At the DFT (LDA) level, NiZnN2Cl2 [Amm2] (remark: doubtful: it includes the strain energy of another functional's geometry) shows a heat of formation of 0.1 eV per atom.

At the DFT-PBE level, L12 FeCu3 [Pm-3m] (remark: not the ground state) shows a heat of formation of 0.2 eV per atom.

At the DFT (r2SCAN) level, As1 Cd1 Sc1 Ta1 [Pmmn] shows a heat of formation of -0.2 eV per atom.

According to BLYP, Al1 Bi1 La2 O6 [I4/m] (remark: doubtful: it includes the strain energy of another functional's geometry) has a heat of formation of -2.7 eV per atom.

According to PBE+D4, Au5 In3 O4 [C2/m] has a heat of formation of -0.1 eV per atom.

At the SevenNet-0 (machine-learned potential) level, O1 Zr3 [P6322] shows a heat of formation of -1.4 eV per atom.

According to DFT (r2SCAN), Ge4 S1 Se2 Te1 [Cm] (remark: doubtful: it includes the strain energy of another functional's geometry) has a heat of formation of -0.1 eV per atom.

According to DFT-PBEsol, ordered HgSe0.8Te0.2 [Imm2] has a heat of formation of -0.2 eV per atom.